Calculated properties

formula & case & method & result \\
\hline
intermediate of the gas-phase ligand exchange Co(Me-amd)2 + BH3 → CoH(Me-amd) + BH2N(C(CH3)(NCH3))(CH3) & quartet, with both the old and the new bonds; Me-amd: N,N'-dimethylacetamidinate & ωB97X-D3(BJ) & Co-N internuclear distance for the bond broken in going from reactants to products 2.00 Å; MBO of the Co–N bond that breaks in the reaction 0.55; B-H internuclear distance for the bond broken in going from reactants to products 1.27 Å; MBO of the B–H bond that breaks in the reaction 0.71; Co-H bond distance (bond that forms during the reaction) 1.85 Å; cobalt-hydrogen bond order from Mayer analysis for the bond that the reaction forms 0.28 \\
the reactant complex of the gas-phase ligand exchange Co(Me-amd)2 + Zn(C2H5)2 → Co(Me-amd)(C2H5) + Zn(Me-amd)(C2H5) & quartet; Me-amd: N,N'-dimethylacetamidinate & ωB97X-D3(BJ) & Co-N internuclear distance for the bond broken in going from reactants to products 2.02 Å; MBO of the Co–N bond that breaks in the reaction 0.98; Zn-C internuclear distance for the bond broken in going from reactants to products 1.99 Å; MBO of the Zn–C bond that breaks in the reaction 0.96; Co-C bond distance (bond that forms during the reaction) 3.56 Å; cobalt-carbon bond order from Mayer analysis for the bond that the reaction forms 0.00 \\